Calculated properties

Q: What does r2SCAN+U+rVV10 give for Pb2NiF6 [P-3] (remark: the magnetic order is undecided)?
A: The magnetization M is 0.22 μ_B/atom.

Task: estimate the r2SCAN+U (on a learned potential's structures, which DFT didn't relax again where its forces were small, with any size correction from that potential's own relaxations) result for orthorhombic Ce6Cu2O16Zr [Fddd, No. 70] (ion: O, by: vacancy, directions: 3) (remark: here with no correction for the supercell's size).
Answer: 3D O vacancy migration barrier 0.41 eV

Task: estimate the r2SCAN meta-GGA result for the tetragonal BaClCuSe(101) surface [P4/nmm, No. 129].
Answer: surface formation energy 0.10 J m-2

Task: estimate the r2SCAN+rVV10 result for monoclinic Ba5La3Sb6 [Pc, No. 7].
Answer: ΔEf -1.36 eV atom⁻¹